Calculated properties

| Compound | Method | Remark | Result |
|---|---|---|---|
| rhombohedral magnesium titanate (01-12) on orthorhombic sodium magnesium fluoride (010) | r2SCAN+rVV10 | - | work of interfacial separation 1.86 J m-2; minimum distance across the interface d_min 2.00 angstrom; interfacial dipole shift -0.08 eV |
| rhombohedral yttrium oxyfluoride (0001) on cubic nickel disilicide (111) | r2SCAN+rVV10 | this method missed its lab check | cross-plane DC dielectric constant of the film 11.3 |
| cubic indium phosphide (110) grown on cubic aluminum antimonide (110) | r2SCAN+rVV10 | this method missed its lab check | CBO (InP − AlSb) -0.91 eV |
| cubic holmium monosulfide (100)/rhombohedral bismuth ferrite (11-20) interface | r2SCAN+rVV10 with HSE06 band edges | this method failed a lab check: a barrier's change between two metals on one substrate; 4f levels left out | electron barrier height 0.74 eV; hole barrier height 2.64 eV |
| monoclinic neodymium diselenide (100) grown on orthorhombic barium titanate (100) | r2SCAN+rVV10 with HSE06 band edges | 4f levels left out | VBO (NdSe2 − BaTiO3) 1.38 eV; CBO (NdSe2 − BaTiO3) -1.69 eV |
| cubic zinc telluride (110) grown on cubic radium fluoride (110) | r2SCAN+rVV10 with HSE06 band edges | - | VBO (ZnTe − RaF2) 4.28 eV; CBO (ZnTe − RaF2) -1.49 eV |
| magnesium telluride/Zn0.375Hg0.625Te on a (001) CdTe substrate | HSE06+SOC | - | CBO (Zn0.375Hg0.625Te − MgTe) -1.629 eV; VBO (MgTe − Zn0.375Hg0.625Te) -1.019 eV; calculated bandgap of MgTe 2.935 eV; calculated bandgap of Zn0.375Hg0.625Te 0.287 eV |
| amorphous Zr0.8Ga0.2O1.9 on monolayer MoS2 | r2SCAN with hybrid band edges | a learned potential made the glass; this method failed its lab check | ΔEc (Zr0.8Ga0.2O1.9 relative to MoS2) 1.73 eV; ΔEv (hole barrier) 1.715 eV |